Simulation summary

r2SCAN+rVV10, fully quasi-harmonic gives tetragonal GaCu₂S₂Br (#119) a r2SCAN full-QHA average linear CTE at 300 K of 10.6 ×10⁻⁶ K⁻¹.

r2SCAN gives cubic Cu₂LiGe (#225) a r2SCAN full-QHA average linear CTE at 300 K of 27.8 ×10⁻⁶ K⁻¹ and a percentage of the positive CTE contribution offset by negative-Grüneisen modes at 300 K (r2SCAN) of 0.0 %.

r2SCAN+rVV10, fully quasi-harmonic predicts that NaNbSe2 (P63/mmc) has a r2SCAN full-QHA average linear CTE at 300 K of 12.6 ×10⁻⁶ K⁻¹.

r2SCAN gives orthorhombic PbB₂O₄ (lead metaborate) (#60) a r2SCAN full-QHA average linear CTE at 300 K of 18.3 ×10⁻⁶ K⁻¹, a percentage of the positive CTE contribution offset by negative-Grüneisen modes at 300 K (r2SCAN) of 0.0 %, a minimum eigenvalue of the thermal expansion tensor at T = 300 K calculated with r2SCAN of -5.9 ×10⁻⁶ K⁻¹ and a largest principal value of the r²SCAN thermal expansion tensor at 300 K of 55.4 ×10⁻⁶ K⁻¹.